Within r²SCAN+rVV10, FeCp2 adsorbed on α-cristobalite SiO2(101) with 4.9 single silanols per nm² (coverage 0.61 per nm², intact) is found to have a Q_Bader(adsorbate), net of 0.03 e and an adsorption-induced vacuum level shift of -0.46 eV. BH₃ adsorbed on Rh(111) with an B precoverage of 23.8 nm⁻² (1.01 nm² cell) was studied in rev-vdW-DF2 (remark: the surface itself rearranges; the layer rearranges into a lower form than its reference; an adsorbed state may be short-lived; the layer has a lower arrangement that the search missed), where its adsorbate net charge from Bader charge analysis equals -0.33 e, its adsorption-induced work function change equals 0.18 eV and its wavenumber of the stiffest harmonic adsorbate mode equals 2534 1/cm.